DFT results

Within r2SCAN on r2SCAN+rVV10 geometries, a C atom (bonded to 2 H, O and C) of intact adsorbed EtOH on a-HfO2 with F coverage of 6.7 nm⁻² (0.84 nm⁻² coverage) (remark: one small patch, and a learned potential made the glass; the surface is metastable, as it has a lower form; a bond of the surface opens) is found to have a Bader charge on C in the ground state of 0.50 e, a net Bader charge of the core-ionized carbon atom, core-hole charge included of -0.57 e and a number of electrons gained by the adsorbate on core-hole formation from Bader analysis, which overestimates the charge transfer of 0.11. Within r2SCAN on r2SCAN+rVV10 geometries, a C atom (in C2H5; bonded to 2 H and C, and to Si of the surface) of reacted C2H6 (split into C2H5 (on Si) and H (on N)) on pristine β-Si3N4(0001) (0.67 nm⁻² coverage) (remark: the surface is metastable, as it has a lower form; other products may be lower) is found to have a Bader charge on C in the ground state of -0.70 e, a net Bader charge of the core-ionized carbon atom, core-hole charge included of -1.39 e and a number of electrons gained by the adsorbate on core-hole formation from Bader analysis, which overestimates the charge transfer of 0.24. Within r2SCAN on r2SCAN+rVV10 geometries, a C atom (in C8H20N2Si; bonded to 3 H and C; C-C 1.52 Å) of reacted SiH2(NHtBu)2 (split into C8H20N2Si (on O and Ru) and 2 × H (on Ru)) on O-precovered Ru(0001) (0.25 ML, hcp sites, 2×2) (0.57 nm⁻² coverage) (remark: other products may be lower) is found to have a Bader charge on C in the ground state of -0.01 e, a net Bader charge of the core-ionized carbon atom, core-hole charge included of -1.10 e and a number of electrons gained by the adsorbate on core-hole formation from Bader analysis, which overestimates the charge transfer of 0.43. Within r2SCAN on r2SCAN+rVV10 geometries, a C atom (in C9H17N2Zr; bonded to 3 H and N; one of 4 alike) of the adsorbed product of the step ZrCp(NMe2)3 → Zr(C5H5)(NMe2)2* + NMe2* on clean TiN(100) slab (0.86 nm⁻² coverage) (remark: the program warned about the relaxation's electronic state; the product may have lower forms) is found to have a Bader charge on C in the ground state of 0.27 e and a range of initial-state C 1s core-level shifts among like atoms (max − min) of 0.37 eV.